DFT results

crystal; space group; system; theory; remark; energy of adsorption per nitrogen atom from 1/2 N2, negative when bound, neglecting zero-point vibrations [eV]
cubic platinum (Pt); Fm-3m, #225; freestanding 1.13 nm (111) film, slab of 5 atomic layers, ordered N adlayer (7.5 atoms/nm²) on the top surface; RPBE on rescaled PBEsol geometries; not checked against measurements; 1.01
tetragonal niobium arsenide (NbAs); I4_1md, #109; freestanding 1.13 nm (112) film, asymmetric slab of 10 atomic layers, ordered N adlayer (3.2 atoms/nm²) on the Nb-terminated top surface; RPBE on rescaled r²SCAN geometries; not checked against measurements; -0.95